GaGdO3 (Pnma), neutral oxygen vacancy, 4c site (0.47, 0.25, 0.6), under O-rich conditions by r²SCAN → defect formation energy 5.76 eV
Ga3RuY (Pm-3m), neutral gallium vacancy, 1b lattice site, (x, y, z) = (0.5, 0.5, 0.5), Ga-rich chemical potential limit by r²SCAN → defect formation energy 1.35 eV
BiSbTe3 (R3m), neutral tellurium vacancy, Wyckoff position 3a at (0, 0, 0.39), Te-rich limit by r2SCAN+rVV10 → defect formation energy 1.67 eV
rhombohedral BiBaO3 (R-3), neutral oxygen vacancy, under oxygen-rich conditions by r²SCAN → defect formation energy 1.82 eV
TlCuPO4 (C2/c), neutral Tl vacancy, Tl-rich by r²SCAN → defect formation energy 3.08 eV
CoCu2Sr2O2S2 (I4/mmm), neutral sulfur vacancy, under sulfur-rich conditions by r²SCAN → defect formation energy 3.08 eV
CaNb4O11 (P6322), neutral Nb vacancy, site 6g at 0.64 0 0, Nb-rich by r²SCAN → defect formation energy 13.85 eV
SnTi3C (Cmcm), neutral carbon vacancy, under carbon-rich conditions by r²SCAN → defect formation energy 3.26 eV